{"formula": "InGa₃PSb₃", "sg": "Cm", "xc": "optB86b-vdW", "mean density of states in a window of roughly ±0.2 eV centred on EF [states/eV per atom]": 0.416}
{"formula": "TiHfTaGe6", "sg": "P2", "xc": "LDA", "mean density of states in a window of roughly ±0.2 eV centred on EF [states/eV per atom]": 0.312}
{"formula": "CrMn₂Pd", "sg": "Fm3̄m", "xc": "PBEsol", "remark": "doubtful", "mean density of states in a window of roughly ±0.2 eV centred on EF [states/eV per atom]": 1.150, "average electron speed at the Fermi level [10⁵ m/s]": 2.692, "spin polarisation of the electronic states near the Fermi level [%]": -5.78, "largest local spin magnetic moment μ_spin [μ_B]": 3.251}
{"formula": "CaLaPd2As2", "sg": "P-3m1", "case": "+2.4% uniaxial strain along [11-20]", "xc": "r²SCAN+D3(BJ)", "mean density of states in a window of roughly ±0.2 eV centred on EF [states/eV per atom]": 0.283, "uniaxial normal stress (compression negative) [GPa]": 2.574}
{"formula": "Fe₃Al₂Sn", "sg": "P3̄m1", "xc": "r2SCAN", "mean density of states in a window of roughly ±0.2 eV centred on EF [states/eV per atom]": 0.601, "spin polarisation of the electronic states near the Fermi level [%]": -54.22, "largest local spin magnetic moment μ_spin [μ_B]": 2.368}
{"formula": "MnNbAl", "sg": "P63/mmc", "xc": "PBEsol+SOC", "remark": "doubtful", "mean density of states in a window of roughly ±0.2 eV centred on EF [states/eV per atom]": 0.784}
{"formula": "BaAg2P2", "sg": "I4/mmm", "case": "on the lattice of BaCu2P2", "xc": "rSCAN", "mean density of states in a window of roughly ±0.2 eV centred on EF [states/eV per atom]": 0.457}
{"formula": "La₂AgAuIn₂Ga₄", "sg": "C2", "case": "(001) in-plane biaxial strain of +1.6%, no out-of-plane cell relaxation", "xc": "r²SCAN+SOC", "mean density of states in a window of roughly ±0.2 eV centred on EF [states/eV per atom]": 0.291}